Q: What does r²SCAN give for the (100) surface plane of SnRuCa (P4/nmm) (6.8 Å thin film)?
A: The work function is 3.6 eV.

Task: estimate the GGA-PBEsol result for the (100) surface plane of ZnNiPtTi (I-4m2) (5.7 Å thin film).
Answer: work function 4.4 eV